| Formula | Space group | Theory | Calculated onset above band gap [eV] | Onset of direct absorption at 10 per μm [eV] | Direct absorption at 589 nm [per μm] | Efficiency of an ideal solar cell 0.5 μm thick by direct absorption [%] |
|---|---|---|---|---|---|---|
| La1 Li1 N3 Pa1 | Cmcm | r²SCAN shifted to the HSE06 gap | 0.50 | 3.31 | 0.00 | 7.7 |